According to LAK on r²SCAN geometries, an In atom (neighbours O at 2.14, 2.15, 2.16, 2.18, 2.19 and 2.20 Å; nearest metal Zn at 2.95 Å; 3.23 Å from the defect) at an O vacancy with one H 2.7 Å away (charge 0; as H on metal; the missing O was bonded to 1 In, 1 Ga and 1 Zn; the metals nearest to the vacant site are In at 2.0 Å, Zn at 2.1 Å, Zn at 2.3 Å, Zn at 3.1 Å and In at 3.2 Å) in amorphous InGaZnO4 (remark: not checked against measurements; a learned potential made the glass; the structure isn't a minimum in HSE06; it may ionize in a larger cell; the isotropic part lacks core polarization; this form is never the stable one in HSE06) has an isotropic hyperfine constant A_iso of ¹¹⁵In of 90.0 MHz, a principal value of A(¹¹⁵In) with the smallest magnitude of 89.0 MHz, a principal value of A(¹¹⁵In) with the second-largest magnitude of 90.0 MHz and a strongest principal hyperfine coupling to the indium-115 nucleus of 91.0 MHz.